[LAK on r2SCAN geometries] amorphous InGaZnO₄ generated with a cooling rate of 3 K/ps, O atom (bonded to 1 In, 1 Ga and 2 Zn at 1.89 to 2.23 Å), defect-free, quenched sample 1 (remark: such values missed their lab check; a learned potential made the glass): ¹⁷O C_Q = -1.90 MHz
[DFT-r2SCAN] (Ca, Ti)-codoped w-GaN with Ca on 16.7% and Ti on 16.7% of cation sites, (0001) film at 0% biaxial strain, one quasi-random Ga32Ca8Ti8N48 cell (remark: the same calculation in HSE06 missed its lab check): calculated band-gap energy (counting any defect levels) = 1.75 eV
[transition-state theory on rev-vdW-DF2//r2SCAN+rVV10] Si(001)-(2×1)-F surface, reaction H2(g) + F* → H* + HF(g) (exchange with a surface group; the two bonds swap partners) at a surface Si atom, 2.36 nm² cell (remark: not checked against measurements): log10 of the number of barrier crossings per second per free site from the gas at 1 Torr, 400 °C = -10.4, log10 of the number of barrier crossings per second per free site from the gas at 1 Torr, 600 °C = -7.1, log10 of the number of barrier crossings per second per free site from the gas at 1 Torr, 800 °C = -4.9, log10 of the number of barrier crossings per second per free site from the gas at 1 Torr, 1000 °C = -3.5
[ωB97M-V//ωB97X-D3(BJ)] loss of O⁺ from gas-phase SeO₂F₂⁺ leaving neutral SeOF₂ (remark: not checked against measurements): ΔE of dissociation at 0 K = 3.19 eV
[PBEsol on r2SCAN geometries] Ru vacancy in amorphous Ru₅₀Ti₅₀, mean over sites (remark: not checked against measurements; a learned potential made the glass; sites were chosen for an easy hop of the host's atom): E_vac^f (reference: elemental bulk Ru) = 1.52 eV
[r2SCAN+rVV10] Pca21-phase Hf₀.₅Zr₀.₅O₂ doped with 3.12% La and 3.12% Y (cation-site basis) and containing 1.56% compensating O vacancies (O-site basis), stress-free, one quasi-random Hf15Zr15LaYO63 cell: mean static dielectric constant at fixed strain = 23.3, ε_a at fixed strain (static, long axis) = 20.6, ε_22^S (static) = 24.3, static dielectric constant parallel to the polarization axis c at constant strain = 25.1
[B2GP-PLYP-D3(BJ)//ωB97X-D3(BJ)] gas-phase ion-pair dissociation e⁻ + MgI₂ → MgI⁺ + I⁻ + e⁻ (remark: not checked against measurements): thermodynamic energy threshold E_thr at 0 K = 7.85 eV
[r2SCAN+rVV10] OSG network (SiCOH) of composition Si₂₇C₁₈O₄₅H₅₄ with 1.5 silicon atoms per CH3 group, one H2O molecule, at one cell's bottleneck, in a ring of 7 Si and 7 O atoms, centred 2.22 Å from the nearest atom of the undisturbed glass, closest contact H to H 1.95 Å (remark: the glass is a bond-switching model; a lower path may be missing): hop length = 1.9 angstrom, largest net atomic displacement in the glass network on barrier crossing = 1.3 angstrom, diffusion barrier of that individual hop from its less stable site, with coarser settings = 0.04 eV, barrier height of that single hop above the lower of its two minima, at coarser numerical settings = 0.25 eV
[PBE0-D3(BJ)//ωB97X-D3(BJ)] gaseous RhCp(CO), name: carbonyl(cyclopentadienyl)rhodium (remark: a ground state's spin is unsure): electronic energy of the triplet state with respect to the singlet state = 0.02 eV
[ωB97M-V//ωB97X-D3(BJ)] gaseous SeH(SMe), name: hydrido(methanethiolato)selenium: E(cation//cation) − E(cation//neutral) = -0.85 eV
[transition-state theory on optB88-vdW//r2SCAN+rVV10 (no better than guessing on published processes)] bare Mo(110) surface versus an amorphous Si₃N₄ surface with 4.3 NH₂ per nm² and 4.3 NH per nm², initial uptake of MoCl5 after the inhibitor 3-hexyne (100 Pa; a layer with a one-molecule gap in each cell wherever it stays), precursor at 10 Pa (remark: r2SCAN+rVV10 missed its lab check on sticking probabilities; first steps on ideal surfaces, not a film's selectivity; one patch of a glass that a learned potential made; the slab has a lower form; this approach missed its lab check on selectivity; uptake on Mo(110) may be too high; uptake on Si3N4 may be too high): decadic logarithm of the uptake rate ratio r(Mo(110))/r(Si₃N₄) at 250 °C = 0.0, decadic logarithm of the uptake rate ratio r(Mo(110))/r(Si₃N₄) at 400 °C = 0.0, decadic logarithm of the uptake rate ratio r(Mo(110))/r(Si₃N₄) at 550 °C = 0.4
[PBEsol (partly with r2SCAN force constants) + T-matrix and Boltzmann transport] zinc-blende InP (F-43m), Te on P's site, charge +1, no free-carrier scattering, 1e20 defects/cm³ (remark: the same calculation in r2SCAN missed its lab check on dopants that give free carriers; the defect's scattering is probably a little low): relative reduction in κ_ph (300 K) = 58 %, 300 K thermal resistivity rise due to defects = 27 m K/kW
[r2SCAN+rVV10] (Zn, Si)-codoped w-AlN with Zn on 8.33% and Si on 8.33% of cation sites, (0001) film at -3% biaxial strain, one quasi-random Al40Zn4Si4N48 cell: effective coordination number (ECN) of N = 3.9, average first-shell bond length of N = 1.851 angstrom
[RPBE//r2SCAN+rVV10] S-covered Ni(111) at a coverage of 14.4 S atoms/nm², starting from the clean surface, reaction H2S(g) → S(surface) + H2(g), 0.62 nm² cell (remark: r2SCAN+rVV10 missed its lab check; a rebuilt layer, which a real surface needn't reach; its electronic state is in doubt): cumulative average reaction energy up to this coverage, starting from zero = -0.64 eV
[optB88-vdW//rev-vdW-DF2] TaNCl₃* → TaCl₃* + N* on ε-TaN(10-11) (N-terminated) (remark: this method puts whole depositions too far uphill): surface reaction energy ΔE, each adsorbate in its own cell = 0.89 eV
[PBEsol ΔSCF on r2SCAN+rVV10 geometries] pristine NiSi(010) in the Pnma setting with b as the smallest lattice parameter, surface Ni atom (bonded to 5 Si; 0.1 Å below the surface's top heavy atom; one of 4 alike) (remark: its lab check passed, but had no case like this; the thin slab distorts; the surface is metastable, as it has a lower form): ΔBE(Ni 2p3/2) vs. the substrate peak = -0.87 eV